Calculated properties

At the r²SCAN on r²SCAN+rVV10 geometries level, intact adsorbed SiMe3Cl on bare Ru(0001) (coverage 0.99 per nm²) (remark: at best metastable, as a reacted form is lower) shows a work function with the adsorbate of 3.78 eV. According to r2SCAN meta-GGA, an In vacancy in monoclinic IGZO (InGaZnO4) in P2/m (Ga and Zn ordered in rows, charge -3, on the In site with 6 O at 2.15 to 2.21 Å, atom: In with 6 O at 2.06 to 2.32 Å, 3.2 Å from the defect) has a Bader charge of In (ground state) of 1.93 e and a change in the Bader charge of In (from the perfect crystal) of -0.01 e. According to HSE06 hybrid DFT, hydrogen at an interstitial site near the junction of monoclinic-phase HfO2(001) and amorphous SiO2 (depth of 1.5 Å in amorphous SiO2 from interface 1, 1 O neighbor(s) in charge state +1, 1 Hf and 1 Si neighbor(s) in charge state -1) (remark: one site in one model; the H stays a proton, with its electrons on the stack's own atoms; this method missed its lab check) has an isotropic Hf-177 hyperfine coupling of the atom with the most spin (charge state 0) of -33.6 MHz. At the PBEsol at r²SCAN's lattice level, C on O's site in HfZrO4 in Pc (polar orthorhombic phase, Hf and Zr in alternate (001) planes, charge -2, at a 4-fold site of O, C1 symmetry) shows a mean distance from C to 2 Hf neighbours (for the defect's C) of 2.120 Å.